Simulation summary

At the SevenNet-l3i5 (machine-learned potential) level, Fe$_{3}$Co$_{3}$Pd$_{2}$Ni$_{4}$ [Cm, No. 8] (+2.4% axial strain in the [100] direction) shows a strain energy of 3.910 meV atom⁻¹ and a stress along the uniaxial loading direction (positive for tension) of 4.394 GPa. According to PBE+D3(BJ), SnSSe [P2/m, No. 10] (+1% axial strain in the [001] direction) has a strain energy of 0.725 meV atom⁻¹ and a stress along the uniaxial loading direction (positive for tension) of 0.978 GPa. According to rev-vdW-DF2, a two-dimensional structure of CdPb$_{3}$O$_{4}$ (biaxial strain ε$_{∥}$ = +0.8%) has a strain energy of 0.569 meV atom⁻¹ and an average in-plane stress σ$_{2D}$ (+ tensile, − compressive) of 0.770 N/m. At the PET-MAD-S 1.6 (machine-learned potential) level, rock-salt PbS (+2.4% axial strain in the [111] direction) shows a strain energy of 2.146 meV atom⁻¹ and a stress along the uniaxial loading direction (positive for tension) of 1.102 GPa.